The (001) surface of Ta3Ga2N (P4_132) (5.2 Å thick layer) was studied in r2SCAN+rVV10, where its surface energy equals 2.65 J/m2.

Within PBEsol, the (100) surface of Al3B2As5 (I-4m2) (3.7 Å film) is found to have a surface energy of 0.65 J/m2.

The (100) surface of Ag5Se2S (Imm2) (4.4 Å thick layer) was studied in r2SCAN (remark: doubtful: it includes the strain energy of another functional's geometry), where its surface energy equals 0.15 J/m2.

The (010) surface of Pd5Zn6 (C2/m) (12.8 Å thick layer) was studied in PET-OMat-S (machine-learned potential), where its surface energy equals 0.90 J/m2.

Within rev-vdW-DF2, the (010) surface of Sr2PdAuIn4 (Amm2) (4.6 Å thick layer) (remark: doubtful: it includes the strain energy of another functional's geometry) is found to have a surface energy of 0.89 J/m2.

Within r2SCAN, the (001) surface of iron diantimonide (Pnnm) (7.8 Å thick layer) (remark: doubtful: it includes the strain energy of another functional's geometry) is found to have a surface energy of 1.25 J/m2.

The (100) surface of BaCaLa (P4/nmm) (5.9 Å thick layer) was studied in PET-OMat-S (machine-learned potential), where its surface energy equals 0.45 J/m2.

The (110) surface of Ti8Ta (I4/mmm) (12.2 Å film) was studied in r2SCAN+D3(BJ)-ATM, where its surface energy equals 2.03 J/m2.

The (010) surface of Cd4ZnSeTe4 (Cm) (8.9 Å thick layer) was studied in MS0 (remark: doubtful: it includes the strain energy of another functional's geometry), where its surface energy equals 0.25 J/m2.

The (010) surface of PtNi4CuAl4 (Amm2) (5.7 Å thick layer) was studied in PBEsol, where its surface energy equals 2.02 J/m2.

Within PBEsol+SOC, the (110) surface of VWFe2 (P4/mmm) (3.9 Å film) (remark: doubtful) is found to have a surface energy of 3.09 J/m2.

Within PBEsol, the (0001) surface of iridium (P6_3/mmc) (4.4 Å thick layer) is found to have a surface energy of 2.66 J/m2.

The (100) surface of Fe7Ir (I4/mmm) (4.0 Å thick layer) was studied in MACE-MPA-0 (machine-learned potential), where its surface energy equals 2.21 J/m2.

The (001) surface of YAl (Cmcm) (11.0 Å thick layer) was studied in MACE-MPA-0 (machine-learned potential), where its surface energy equals 1.15 J/m2.

The (010) surface of CuHgO2 (C2/m) (9.0 Å thick layer) was studied in MACE-MPA-0 (machine-learned potential), where its surface energy equals 0.98 J/m2.

The (110) surface of Mg4ZnSn3 (P4/mmm) (4.5 Å thick layer) was studied in r2SCAN+D3(BJ)-ATM, where its surface energy equals 0.69 J/m2.

The (100) surface of Ca2MgPt2 (Immm) (6.4 Å film) was studied in r2SCAN, where its surface energy equals 1.09 J/m2.

Within r2SCAN+SOC, the (11-20) surface of CaHgBr2 (R-3m) (4.1 Å thick layer) (remark: doubtful: it includes the strain energy of another functional's geometry) is found to have a surface energy of 0.16 J/m2.

The (110) surface of Sc5As4Se (I4/m) (18.1 Å film) was studied in BEEF-vdW (remark: doubtful: it includes the strain energy of another functional's geometry), where its surface energy equals 1.11 J/m2.

Within PBEsol, the (100) surface of Nb2PdSi2 (P4/mbm) (15.9 Å thick layer) is found to have a surface energy of 2.63 J/m2.

Within r2SCAN, the (010) surface of LaAuS2 (C2/m) (6.9 Å film) is found to have a surface energy of 0.57 J/m2.

The (010) surface of Hf3NbCN2 (Imm2) (11.3 Å thick layer) was studied in WC (remark: doubtful: it includes the strain energy of another functional's geometry), where its surface energy equals 1.68 J/m2.

The (110) surface of Hf2Au3Cu (P4mm) (7.4 Å thick layer) was studied in HISS (remark: doubtful: it includes the strain energy of another functional's geometry), where its surface energy equals 1.34 J/m2.

Within HSE06, the (110) surface of K3Sb2 (C2/c) (19.3 Å film) (remark: doubtful: it includes the strain energy of another functional's geometry) is found to have a surface energy of 0.12 J/m2.

Within HSE06, the (100) surface of In2GaAlTe4 (C2) (10.5 Å thick layer) (remark: doubtful: it includes the strain energy of another functional's geometry) is found to have a surface energy of 0.26 J/m2.

Within PBEsol, the (110) surface of Zr4TiC5 (I4/mmm) (4.6 Å film) is found to have a surface energy of 1.83 J/m2.

Within HISS, the (100) surface of LaPt2Zn2 (I4/mmm) (4.0 Å film) (remark: doubtful: it includes the strain energy of another functional's geometry) is found to have a surface energy of 1.22 J/m2.

Within rMS-RPBEl, the (101) surface of LaCr2P2 (I4/mmm) (3.6 Å film) (remark: doubtful: it includes the strain energy of another functional's geometry) is found to have a surface energy of 1.42 J/m2.

The (100) surface of cadmium selenide (Pmmn) (10.8 Å thick layer) was studied in LDA (remark: doubtful: it includes the strain energy of another functional's geometry), where its surface energy equals 0.38 J/m2.

The (010) surface of Ag2PdO2 (Immm) (9.0 Å thick layer) was studied in PBEsol, where its surface energy equals 0.85 J/m2.

Within PET-OMat-S (machine-learned potential), the (110) surface of Ni3AsS (Pmc2_1) (9.5 Å thick layer) is found to have a surface energy of 0.84 J/m2.

The (010) surface of La6P5S (C2/m) (6.3 Å thick layer) was studied in optB88-vdW (remark: doubtful: it includes the strain energy of another functional's geometry), where its surface energy equals 1.58 J/m2.